Calculations on Cd3MnNaP3 in R3m, #160 with r2SCAN+rVV10 yield a volume of 21.4 Å3/atom.
With r2SCAN+U, we obtain for SnCrO4 in C2/m, #12 a net magnetic moment μ of 0.33 μB/atom.
Calculations on Ac3Ba2As4 in R-3m, #166 with r²SCAN yield a bulk modulus B of 27 GPa, a shear modulus of 10 GPa and an elastic modulus (E) of 28 GPa.
Calculations on BeMgI4 in I-42m, #121 with r2SCAN+rVV10 yield a volumetric mass density of 4.20 g/cc, an energy relative to competing phases of 52 meV atom⁻¹ and an atomization energy per atom of 2.80 eV per atom.